rev-vdW-DF2 with HSE06 band edges gives interstitial C in Al8SbAs7 (space group F-43m) (an ordered alloy, with the pure elements as reservoirs) (remark: a lower state may be missing; not checked against measurements) a formation energy (EF = Eg/2) of 4.01 eV and a thermodynamically stable charge state at EF = E_VBM + Eg/2 of 0.00 e. hybrid DFT (HSE06) gives strontium at the aluminum position in GaAl₇N₈ (space group #8) (chemically ordered alloy, 2a site, 4 N neighbors, mean bond length 1.90 Å, elemental reservoirs) (remark: a lower state may be missing; not checked against measurements) a formation energy (EF = Eg/2) of 4.89 eV, a thermodynamically stable charge state at EF = E_VBM + Eg/2 of -1 e, a ΔEf(q = +2) with the Fermi energy at the VBM of 5.42 eV, a ΔEf(q = +1) with the Fermi energy at the VBM of 5.48 eV, a ΔEf(q = 0) with the Fermi energy at the VBM of 6.18 eV and a ΔEf(q = -1) with the Fermi energy at the VBM of 7.51 eV. hybrid DFT (HSE06) predicts that arsenic at the zinc position in Zn₄SeS₃ (space group #215) (ordered alloy, chemical potentials referenced to the elemental phases) (remark: not checked against measurements) has a formation energy (EF = Eg/2) of 3.48 eV, a thermodynamically stable charge state at EF = E_VBM + Eg/2 of 1 e, a ΔEf(q = +3) with the Fermi energy at the VBM of 1.65 eV, a ΔEf(q = +2) with the Fermi energy at the VBM of 1.71 eV, a ΔEf(q = +1) with the Fermi energy at the VBM of 1.97 eV and a ΔEf(q = 0) with the Fermi energy at the VBM of 3.85 eV. hybrid DFT (HSE06) gives barium at the aluminum position in luzonite Ga₃AlAs₄ (ordered alloy, chemical potentials referenced to the elemental phases) (remark: not checked against measurements) a formation energy (EF = Eg/2) of 2.16 eV, a thermodynamically stable charge state at EF = E_VBM + Eg/2 of -1 e, a ΔEf(q = +1) with the Fermi energy at the VBM of 2.03 eV, a ΔEf(q = 0) with the Fermi energy at the VBM of 2.32 eV and a ΔEf(q = -1) with the Fermi energy at the VBM of 2.99 eV. r2SCAN with HSE06 band edges gives Rh on Hf's site in HfZrO4 (space group P21) (an ordered alloy, with the pure elements as reservoirs) (remark: not checked against measurements) a formation energy (EF = Eg/2) of 9.34 eV and a thermodynamically stable charge state at EF = E_VBM + Eg/2 of -1 e. r2SCAN with HSE06 band edges predicts that silicon at the oxygen position in tetragonal barium titanate (at the 1b position with 2 titanium neighbors averaging 2.05 Å away, atoms exchanged with the elements in their pure form) (remark: the perfect host is probably unstable at 0 K; a lower state may be missing; an unsure finite-size correction; not checked against measurements) has a formation energy (EF = Eg/2) of 1.49 eV and a thermodynamically stable charge state at EF = E_VBM + Eg/2 of 6 e. r2SCAN+rVV10 with HSE06 band edges predicts that argon at an interstitial site in rhombohedral bismuth telluride (space group #166) (using elemental reference phases for the atomic chemical potentials) (remark: a lower state may be missing; not converged with the cell's size; not checked against measurements) has a formation energy (EF = Eg/2) of 1.91 eV and a thermodynamically stable charge state at EF = E_VBM + Eg/2 of 0.00 e. r2SCAN+rVV10 with HSE06 band edges predicts that arsenic at the sulfur position in Ge₄SeS₃ (space group #2) (ordered alloy, Wyckoff position 2i, CN = 3 (Ge), d_avg = 2.44 Å, Δμ = 0 relative to the pure elements) (remark: not checked against measurements) has a formation energy (EF = Eg/2) of 1.01 eV and a thermodynamically stable charge state at EF = E_VBM + Eg/2 of -1 e. r2SCAN with HSE06 band edges predicts that carbon at the selenium position in MgZn₃Se₄ (space group #215) (ordered alloy, at the chemical-potential limit that minimizes the defect formation energy, μ_C = 0 eV and μ_Se = -1.7 eV referenced to the elements) (remark: not checked against measurements) has a formation energy (EF = Eg/2) of 3.89 eV. r2SCAN+rVV10 with HSE06 band edges predicts that argon at an interstitial site in Al₄Sb₃As (space group #215) (ordered alloy, chemical potentials referenced to the elemental phases) (remark: a lower state may be missing; not checked against measurements) has a formation energy (EF = Eg/2) of 3.23 eV and a thermodynamically stable charge state at EF = E_VBM + Eg/2 of 0.00 e.